fluorinated m-HfO₂(-111) with 18.3 F/nm², reaction Hf* + F* + CH3COOH(g) → Hf(CH3COO)* + HF(g) at a top Hf atom (originally bonded to 6 F; already out on the surface, 6.3 Å from its lattice site), reconstructed surface, 1.31 nm² cell; ωB97M-V//r2SCAN+rVV10 (remark: not checked against measurements; the surface has many rebuilt forms, and lower ones may exist; the surface is metastable, as it has a lower form); ΔE_uptake of the ligand: -0.68 eV
monoclinic HfO₂ in P2₁/c, strontium-copper pair (Sr_Hf–Cuᵢ), ground-state configuration in each charge state; HSE (remark: the supercell may bias an open shell's anisotropy; not checked against measurements); defect level E(+1/0) − E_v, hydrostatic strain with ΔV/V₀ = -1.5%: 1.136 eV; defect level E(+1/0) − E_v, hydrostatic strain with ΔV/V₀ = +1.5%: 1.145 eV; thermodynamic transition level ε(+1/0) relative to the valence band maximum under -2% biaxial strain in the (001) plane: 1.157 eV; thermodynamic transition level ε(+1/0) relative to the valence band maximum under +2% biaxial strain in the (001) plane: 1.182 eV; (+1/0) charge transition level above the VBM at -1% strain under uniaxial stress along [100]: 1.137 eV; (+1/0) charge transition level above the VBM at +1% strain under uniaxial stress along [100]: 1.134 eV
interstitial O near the interface of amorphous HfO2 on amorphous In2O3, 1.4 Å into the amorphous In2O3 from interface 1, bonded to 2 In + 1 O at charge +2, bonded to 4 In at charge -2; TASK (remark: one site in one model; a metastable level in HSE06; the glass itself may hold the carrier; not converged with the cell's size; the same calculation in HSE06 missed its lab check); Fermi level above the amorphous In₂O₃ VBM at which charge states 0 and -1 have equal formation energy: 1.32 eV; Fermi level above the amorphous In₂O₃ VBM at which charge states -1 and -2 have equal formation energy: 0.43 eV
InSb:As (F-43m, N_As = 4.5×10²⁰ cm⁻³, 3.12% of Sb sites), neutral dopants in a periodic supercell, lattice constants fixed at the undoped r2SCAN+rVV10 values, without SOC; HSE06 on r2SCAN geometries (remark: not checked against measurements); M_rms·V_cell for dopant scattering of electrons (q = 0.83 Å⁻¹, states 0.74 eV from E_c): 120 eV Å³
amorphous phase of In-Ga-Zn-O with 1:4:1 cation stoichiometry, O atom (bonded to 3 Ga; 3.55 Å from the defect) at an O vacancy holding two H (charge 0; as two H on metals; the missing O was bonded to 3 Ga and 1 Zn; nearest metals Ga at 1.7 Å, Ga at 2.0 Å, Ga at 2.4 Å, Zn at 2.7 Å and Ga at 3.5 Å); r²SCAN (remark: not checked against measurements; a learned potential made the glass; with the core hole its sign may differ); O 1s binding energy shift without final-state effects, relative to the O average in the defect-free film: 0.23 eV; initial-state O 1s core-level binding energy shift relative to the same atom in the defect-free structure: -0.25 eV
GaSb, copper-for-gallium substitution (CuGa), defects of charge -2 at 1×10²⁰ cm⁻³, 300 K, single-mode relaxation time approximation, no scattering by free electrons or holes; r2SCAN + T-matrix and Boltzmann transport (remark: this method missed its lab check on dopants that give free carriers; the defect's scattering is probably a little low); phonon frequency f_50 at 50% of the accumulated κ_ph: 1.2 THz; phonon mean free path (MFP) at which cumulative κ reaches 50% of the total: 510 nm
vacant O site near the interface of SiO₂ on both polar faces of GaN, 3.0 Å into the amorphous SiO2 from interface 1, the Ga face, (0001), of GaN against SiO2, total charge 0, reaction: among the atoms of Si-Si + a free H atom, a step that breaks Ga-O and forms Si-H; HISS (remark: one path at one site in one model; a more direct path may be much lower; a doubtful saddle; no saddle lies above both ends; not checked against measurements); reverse barrier: 0.70 eV
gaseous Al(CF3)3, name: tris(trifluoromethyl)aluminium; G0W0@ωB97X-D3(BJ)//ωB97X-D3(BJ); binding energy of occupied level 1 counted down from the HOMO, degenerate levels counted once: 12.4 eV
AlN, lithium-silicon pair (LiAl–SiAl), charge 0, C1 symmetry, atom: the defect's Li, with 4 N as neighbours; r²SCAN; largest eigenvalue of the on-site force-constant matrix (all other atoms held fixed): 6.98 eV/Å²; intermediate principal value of the onsite force-constant tensor Φ_ii (all other atoms clamped): 6.24 eV/Å²; smallest eigenvalue of the on-site force-constant matrix with all other atoms held fixed: 3.13 eV/Å²
W(110) with adsorbed W(CH₃)(CH); rev-vdW-DF2 (remark: this method missed its lab check); ΔE_f (vs. W(s), CH₄(g), H₂(g)): 1.15 eV
4H-SiC slab with SiO₂-covered polar surfaces, C atom (bonded to 1 N at 1.62 Å and 4 Si at 1.84 to 1.88 Å; bonded to the added N; 1.7 Å into the 4H-SiC from the interface at the Si face (0001) of 4H-SiC) at a C dangling bond (backed by three Si, a C adatom over a second-layer C) with N in place of the C (charge +2; 0.1 Å into the 4H-SiC from the interface at the Si face (0001) of 4H-SiC) in a stack; HSE06 ΔSCF (remark: atoms' shifts narrowly missed their lab check; one small model of the interface); ΔE_B(C 1s) relative to the same atom in the defect-free system: 3.73 eV
α-cristobalite SiO₂(101) slab with 4.9 single Si–OH groups per square nanometer of surface, reaction O-AlMeCl* + N2O → O-AlCl(OMe)* + N2 (oxidant's insertion; following O-H* + AlMe2Cl → O-AlMeCl* + CH4; the grafted Al is bonded to one O and one OH of the surface), A_cell = 1.63 nm²; r2SCAN+rVV10; zero-point vibrational energy (ZPVE) correction to the barrier from the adsorbed state: -0.08 eV; zero-point energy correction to the transition-state energy relative to the separated reactants: -0.05 eV; ZPE(adsorbed pre-reaction complex) − ZPE(separated reactants): 0.03 eV; change in zero-point energy from isolated reactants to isolated products: 0.02 eV
defect-free single crystal of CsCl-type NiAl, uniaxial tensile strain perpendicular to (112) at 0 K, no Poisson contraction or shear, minimal cell precluding slip, positive in tension; RPBE; tensile stress at 18% strain: 22.7 GPa; tensile stress at 21% strain: 23.4 GPa; tensile stress at 24% strain: 23.6 GPa; tensile stress at 24.75% strain: 23.6 GPa; tensile stress at 25.5% strain: 23.6 GPa; tensile stress at 27% strain: 23.5 GPa
Be-substituted wurtzite ZnO (8.33% cation-site substitution), (0001) film under +2% biaxial strain, one quasirandom Zn₄₄Be₄O₄₈ supercell, lowest of the unconstrained polarization-reversal paths found, 48 f.u. reversed; HSE06 on r2SCAN+rVV10 geometries; calculated E_g (at the transition state): 2.8 eV
amorphous phase of In-Ga-Zn-O with 1:1:2 cation stoichiometry, O atom (neighbours Ga at 1.81 Å (which has 4 O), Ga at 1.99 Å (4 O), In at 2.13 Å (4 O); 2.36 Å from the defect) at an O vacancy with one H 2.2 Å away (charge -1; as H on metal; the missing O was bonded to 2 Ga and 1 Zn; the metals nearest to the vacant site are Ga at 1.6 Å, Zn at 1.7 Å, Ga at 2.7 Å, Zn at 3.1 Å and Zn at 3.2 Å); LAK ΔSCF on r2SCAN geometries (remark: not checked against measurements; a learned potential made the glass; metals trap two of the electrons, and in HSE06 such forms are almost never as stable as charge +1; includes a lasting rearrangement of the glass; without the cell's charged background, about 0.2 eV higher per unit of positive charge); ΔBE(O 1s) relative to the O mean in the defect-free film: 0.00 eV
N2H4 adsorbed on Ir(211) precovered with 1.6 (EtCp) per nm², 1.82 nm² cell; rev-vdW-DF2; q_ads (Bader): 0.25 e; work-function difference between the surface with and without the adsorbate: -0.57 eV; highest harmonic vibrational frequency of the adsorbate: 3394 1/cm